{"compound": "OH-terminated α-cristobalite SiO2(101) with 4.9 OH nm⁻² as single silanols", "system": "reaction O-SiCl3* + H2 → O-SiHCl2* + HCl (co-reactant's ligand exchange; following O-H* + SiCl4 → O-SiCl3* + HCl; the grafted Si is bonded to one O of the surface), calculated in a cell of 1.63 square nanometers", "method": "transition-state theory on rev-vdW-DF2//r²SCAN+rVV10", "remark": "r2SCAN+rVV10 missed its lab check on barriers", "log10 of the gas-surface reaction rate per available site (s⁻¹) at a reactant partial pressure of 1 Torr and 100 °C": -25.0, "log10 of the gas-surface reaction rate per available site (s⁻¹) at a reactant partial pressure of 1 Torr and 200 °C": -18.8, "log10 of the gas-surface reaction rate per available site (s⁻¹) at a reactant partial pressure of 1 Torr and 300 °C": -14.8, "log10 of the gas-surface reaction rate per available site (s⁻¹) at a reactant partial pressure of 1 Torr and 400 °C": -12.0}